We ran DFT-LDA on K₆OS₂ in #164 and found that its mean electron mass is 0.31 m_e.
When FeHfZn₄ in #216 is calculated with AM05, the mean electron mass is 3.59 m_e.
We ran HSE06 hybrid DFT on ordered ZnSe₀.₅S₀.₅ in #115 (periodic 3/3 multilayer) and found that its mean electron mass is 0.16 m_e.
We ran DFT-LDA on CaTlSeBr in R3m and found that its mean electron mass is 1.29 m_e.
When LaRbS₂ in #166 is calculated with HSE06 hybrid DFT, the mean electron mass is 0.58 m_e.
When CeO₄Sn in #123 (periodic 1/1 multilayer) is calculated with HSE06 hybrid DFT, the mean electron mass is 0.31 m_e.
We ran r2SCAN+rVV10 on BaGaNbO₆Sr in #166 (periodic 2/2 multilayer) (remark: doubtful) and found that its mean electron mass is 1.42 m_e.
We ran vdW-DF2 on AsCuMgPY in #156 (periodic 1/1 multilayer) and found that its mean electron mass is 0.62 m_e.
When ordered Mg₀.₅Cd₀.₅Se in #122 is calculated with DFT (PBEsol), the mean electron mass is 0.14 m_e.
We ran mBJ on Fe₂Li₂NbSn₂Ta in #31 (periodic 2/2 multilayer) (remark: doubtful) and found that its mean electron mass is 0.48 m_e.
We ran r2SCAN meta-GGA on Cd3Zn3Se2Te4 in Pm and found that its mean electron mass is 0.11 m_e.
We ran WC on Ba₂FHI₂ in #11 (periodic 2/2 multilayer) (remark: doubtful) and found that its mean electron mass is 0.63 m_e.
We ran SOGGA on Ca2CdZnSe4 in Pmm2 and found that its mean electron mass is 0.19 m_e.
We ran WC on Sc2Te3 in I41md and found that its mean electron mass is 2.71 m_e.
When LiNbFeSn in F-43m is calculated with mBJ, the mean electron mass is 0.40 m_e.
We ran HSE06 hybrid DFT on BiKSTe in #11 and found that its mean electron mass is 0.21 m_e.